Calculated properties

[HSE06 on r2SCAN+rVV10 geometries] yttrium-doped zinc blende AlN, 50 at.% on the cation sublattice, fully relaxed Al₂₄Y₂₄N₄₈ supercell, one special quasi-random structure (remark: not checked against measurements): VBM position with the wurtzite VBM as zero, anion-aligned = -0.07 eV, CBM relative to wurtzite CBM (aligned at the anions) = -0.08 eV
[B2GP-PLYP-D3(BJ)//ωB97X-D3(BJ)] gas-phase dissociation InMe(OMe) → In(OMe) + CH3 (remark: not checked against measurements): D_0 = 0.54 eV
[r2SCAN+rVV10] single Zn atom on freestanding 1T-TiS₂ monolayer with two S vacancies at nearest sites on opposite faces, adsorbed state, relaxed (remark: this method missed its lab check): absolute out-of-plane displacement from the sheet mid-plane = 1.53 Å
[r2SCAN+rVV10] hexafluorobutadiene adsorbed on fluorinated wurtzite ZnO(10-10), with 11.9 F per nm², associative (non-dissociative) adsorption at 0.75 nm⁻² (remark: the surface is metastable, as it has a lower form; a bond of the surface opens): shortest C-Zn bond length between adsorbate and surface = 2.07 Å, shortest C-O bond length between adsorbate and surface = 1.36 Å, largest-magnitude change in C-C bond length on adsorption (signed) = 0.187 Å, largest-magnitude change in C-F bond length on adsorption (signed) = 0.162 Å
[HSE06] vacant O site near the interface of (001)-oriented monoclinic HfO₂ on amorphous SiO₂, m-HfO₂, 0.8 Å from interface 2, 2×Hf coordination (remark: one site in one model; shallow levels aren't counted): equilibrium defect charge state for EF at the monoclinic HfO₂ VBM = 2 e, stable charge state for a Fermi level at the conduction band bottom of monoclinic HfO₂ = -1 e
[ωB97X-D3(BJ)] gaseous ZrOCl2⁻, doublet, anion of: dichlorooxozirconium: Hirshfeld charge on Zr = 0.32 e, Hirshfeld charge on O = -0.56 e, Hirshfeld net atomic charge on each chlorine = -0.38 e, Hirshfeld Nα − Nβ for the Zr atom = 0.95, Hirshfeld Nα − Nβ for the O atom = 0.01, Hirshfeld ρs per Cl atom = 0.02
[HSE06 on r2SCAN geometries] indium-doped 4H-SiC (P6_3mc) containing 1.0×10²¹ cm⁻³ of substitutional In_Si (2.08% of that sublattice), periodic neutral impurity centers of 3m symmetry, hexagonal site with a first shell of 4 C, pristine r2SCAN lattice vectors, non-SOC calculation (remark: not checked against measurements; another form is close in energy, and other methods may prefer it; its carriers are neither clearly free nor bound): total spin moment per impurity = 0.84 μB, magnetic moment of the indium atom = 0.05 μB, magnetic moment on the neighbours of In = 0.21 μB
[HSE06 on r2SCAN geometries] amorphous In-Ga-Zn oxide (In:Ga:Zn = 5:1:3), O atom (bonded to 1 In and 2 Zn; 2.58 Å from the defect) at an O vacancy (charge +2; the missing O was bonded to 1 In, 1 Ga and 2 Zn; nearest metals Zn at 2.0 Å, Zn at 2.3 Å, In at 2.6 Å, Ga at 2.9 Å and Ga at 3.2 Å) (remark: such values missed their lab check; a learned potential made the glass; includes a lasting rearrangement of the glass): NQCC C_Q for ¹⁷O = 4.75 MHz
[LAK on r2SCAN geometries] non-crystalline In–Ga–Zn oxide with [In]:[Ga]:[Zn] = 2:2:1, Ga atom (neighbours O at 1.84, 1.85, 1.86 and 1.89 Å; nearest metal Ga at 2.97 Å; 2.32 Å from the defect) at interstitial H (charge +1; as a hydroxyl; nearest metals Ga at 2.3 Å, Zn at 2.6 Å, Ga at 2.9 Å, In at 3.1 Å and Ga at 3.2 Å) (remark: such values missed their lab check; a learned potential made the glass; includes a lasting rearrangement of the glass): ⁷¹Ga quadrupolar coupling constant C_Q = 14.8 MHz, quadrupolar asymmetry parameter ηQ = 0.12
[r2SCAN+rVV10] the coincidence interface of tetragonal WSi2(110) with Si-terminated 3C-SiC(111), matched at 4:9 surface cells, rotated by 0.2°, SiC strained by -1.7% and -2.5% (remark: not checked against measurements; an idealized interface): energy per unit area to cleave the WSi₂ just behind its interfacial layer = 4.54 J/m^2
[harmonic transition-state theory on rev-vdW-DF2] reaction Ru(tmm)(CO)3* → Ru(CH2C(CH)CH2)(CO)3* + H* on Al-terminated RuAl(100) precovered with 1.9 tmm per nm², 1.61 nm² cell, tmm: trimethylenemethane (remark: this method missed its lab check on clean surfaces' barriers; any barrier to entering the layer is left out; may be too fast, as any rise to the separated fragments isn't counted): log10(reaction probability per collision from the gas) at 300 °C, site blocking by the layer ignored = -1.0
[harmonic transition-state theory on r2SCAN+rVV10//rev-vdW-DF2] the reaction SiF2I* → SiFI* + F* on Si-terminated TaSi2(10-12) (remark: the same calculation in rev-vdW-DF2 missed its lab check on barriers): log₁₀ of the forward rate constant kf (s⁻¹) at 200 °C = 6.1, log₁₀ of the forward rate constant kf (s⁻¹) at 300 °C = 7.2, log₁₀ of the forward rate constant kf (s⁻¹) at 400 °C = 8.0, common logarithm of the rate constant of the back reaction in s⁻¹ per site, at 300 °C and unit coverages = 11.3